r²SCAN on HSE06 geometries run on gallium mononitride, Ru_Ga defect, charge 0, spin 1/2, about Cs symmetry, nucleus: Ga with 4 N at 1.94 to 1.96 Å, 3.11 Å from the atom with the most spin, mean of 2 alike finished: ⁶⁹Ga quadrupole coupling constant = -4.40 MHz, Voronoi spin population of the atom = 0.000 electrons
harmonic transition-state theory on RPBE//rev-vdW-DF2 run on H* elimination from adsorbed Ni(iPr-amd)2 to give Ni(CH₃CH(CH₂)NC(CH₃)NCH(CH₃)CH₃)(iPr-amd)* on Al/Ni-terminated NiAl(110) precovered with 3.0 C₂H₅/nm², 1.64 nm² cell, iPr-amd: N,N'-diisopropylacetamidinate (remark: the surface itself rearranges; may be too fast, as any rise to the separated fragments isn't counted; the reactant is unbound in this method, so this means little) finished: log10 of the rate constant of the forward reaction in s⁻¹ at 200 °C = -0.4, log10 of the rate constant of the forward reaction in s⁻¹ at 300 °C = 1.9, log10 of the rate constant of the forward reaction in s⁻¹ at 400 °C = 3.5
optB88-vdW on rev-vdW-DF2 geometries run on adsorbate-free rutile-type SnO₂(110), ordered monolayer of the sulfonic acid C4H10O3S (R-SO3H → RSO3* + H*, R = butyl, H* on a surface anion), 3.11 × 10¹⁴ molecules/cm², 2 per cell (remark: this kind of calculation missed its lab check; sensitive to the slab's thickness; such changes were mostly too negative) finished: ΔWF upon coating (vacuum-level offset, band bending not included) = -1.47 eV
LAK on r²SCAN geometries run on amorphous oxide of Ga and Zn in the atomic ratio 2:1, O atom (bonded to 1 Ga and 2 Zn at 1.86 to 2.06 Å), pristine, quenched model 7 (remark: such values missed their lab check; a learned potential made the glass) finished: ¹⁷O quadrupole coupling constant (C_Q) = 3.56 MHz